Relaxed structures from a DFT study of Be on Al's site next to Ti on Al's site in AlN (P63mc)

They can include metastable forms, forms that only their symmetry keeps from distorting, and reference structures, such as a clean host or a free molecule. Many lattices were held, and may come from another functional. Learned potentials proposed many of the starting structures, and made any amorphous part.

A supercell with the defect (78 Al, 1 Be, 80 N and 1 Ti atoms, charge -1, net moment 1 μB), relaxed in HSE06:
160
Lattice="-12.4285 0 0 6.2142 -5.3817 9.9579 -1.5536 13.4542 0" pbc="T T T"
Al -6.214 1.799 0
Al -10.877 4.474 0
Al -12.433 7.17 0.002
Al -9.32 7.172 0.001
Al -4.652 9.871 0
Be -12.483 12.59 0.01
N -11.005 -0.82 1.836
N -4.642 -0.896 1.9
N -1.581 -0.89 1.903
N -7.648 -0.836 1.862
N -9.318 1.792 1.905
N -6.199 1.818 1.901
N -3.113 1.801 1.901
N -0.023 1.821 1.903
N -10.875 4.481 1.902
N -7.762 4.479 1.901
N -4.658 4.493 1.897
N -1.565 4.487 1.901
N -9.307 7.148 1.899
N -0.012 7.148 1.902
N -6.212 7.173 1.898
N -3.108 7.178 1.899
N -10.866 9.726 1.863
N -7.765 9.863 1.901
N -4.659 9.863 1.903
N -1.551 9.863 1.907
Ti -10.95 11.704 2.26
Al -10.901 0.92 2.468
Al -7.748 0.915 2.489
Al -4.66 0.897 2.486
Al -1.559 0.901 2.485
Al -9.319 3.584 2.487
Al -6.206 3.598 2.495
Al -3.113 3.59 2.492
Al -0.009 3.598 2.487
Al -10.873 6.275 2.488
Al -7.759 6.269 2.492
Al -4.658 6.283 2.491
Al -1.564 6.274 2.495
Al -9.31 8.94 2.494
Al -0.004 8.942 2.489
Al -6.212 8.967 2.49
Al -3.104 8.97 2.492
Al -7.743 11.663 2.493
Al -4.661 11.659 2.492
Al -1.582 11.672 2.47
N -9.334 -1.787 4.399
N -6.212 -1.797 4.394
N -3.113 -1.797 4.395
N -0.013 -1.791 4.384
N -7.764 0.906 4.389
N -4.662 0.896 4.39
N -1.56 0.9 4.391
N 1.546 0.909 4.383
N -9.319 3.593 4.39
N -6.21 3.595 4.399
N -3.114 3.593 4.398
N -0.004 3.595 4.391
N -7.763 6.279 4.39
N -4.66 6.281 4.389
N -1.561 6.281 4.399
N 1.556 6.28 4.391
N -9.317 8.964 4.393
N -6.215 8.966 4.388
N -3.112 8.966 4.397
N -0.005 8.963 4.389
Al -7.784 -0.901 4.957
Al -4.665 -0.899 4.984
Al -1.559 -0.898 4.977
Al 1.553 -0.896 4.961
Al -9.325 1.794 4.972
Al -6.214 1.796 4.98
Al -3.112 1.795 4.979
Al -0.004 1.797 4.975
Al -7.768 4.491 4.988
Al -4.663 4.498 5.001
Al -1.556 4.486 4.982
Al 1.554 4.486 4.98
Al -9.316 7.174 4.988
Al -6.211 7.174 4.992
Al -3.117 7.174 5
Al 0.001 7.175 4.981
Al -7.766 9.862 4.986
Al -4.668 9.863 4.988
Al -1.554 9.87 4.971
Al 1.549 9.88 4.957
N -6.21 -3.595 6.884
N -3.115 -3.593 6.884
N 0.001 -3.587 6.873
N 3.107 -3.593 6.872
N -7.764 -0.898 6.872
N -4.662 -0.898 6.884
N -1.56 -0.899 6.88
N 1.548 -0.892 6.873
N -6.213 1.794 6.878
N -3.11 1.794 6.879
N -0.003 1.796 6.878
N 3.108 1.797 6.877
N -7.767 4.492 6.884
N -4.663 4.499 6.906
N -1.553 4.483 6.878
N 1.555 4.484 6.88
N -9.313 7.172 6.885
N -6.208 7.172 6.879
N -3.12 7.17 6.905
N 0.002 7.173 6.88
Al 3.106 -1.794 7.449
Al -6.216 -1.801 7.47
Al -3.112 -1.802 7.475
Al 0 -1.792 7.462
Al -7.768 0.893 7.463
Al -4.663 0.895 7.472
Al -1.556 0.896 7.467
Al 1.554 0.899 7.463
Al -6.22 3.589 7.472
Al -3.107 3.59 7.47
Al 0.002 3.59 7.47
Al 3.113 3.594 7.473
Al -7.748 6.292 7.515
Al -1.553 6.278 7.469
Al 1.562 6.281 7.474
Al -6.217 8.947 7.515
Al -3.109 8.976 7.469
Al 0.002 8.971 7.464
Al 3.108 8.968 7.471
Al -4.685 6.294 7.56
N -4.666 -4.534 9.392
N -1.547 -4.468 9.359
N 1.553 -4.483 9.368
N 4.655 -4.482 9.37
N -6.215 -1.803 9.371
N -3.11 -1.807 9.375
N 0.003 -1.789 9.364
N 3.104 -1.793 9.359
N -4.661 0.892 9.372
N -1.552 0.892 9.367
N 1.557 0.903 9.365
N 4.658 0.891 9.365
N -6.224 3.573 9.361
N -3.098 3.58 9.36
N 0.005 3.589 9.37
N 3.118 3.597 9.373
N -7.726 6.308 9.392
N -1.542 6.276 9.36
N 1.565 6.282 9.37
N -4.694 6.299 9.477
Al -4.672 4.47 9.94
Al -3.099 7.193 9.939
Al -6.197 -3.619 9.955
Al -3.132 -3.627 9.956
Al 3.109 -3.587 9.955
Al -1.557 -0.907 9.956
Al 1.556 -0.893 9.951
Al 4.66 -0.905 9.954
Al 0.001 1.794 9.955
Al 3.113 1.802 9.955
Al -1.555 4.487 9.957
Al 4.682 4.525 9.957
Al 0.009 7.175 9.957
Al 3.145 7.175 9.956
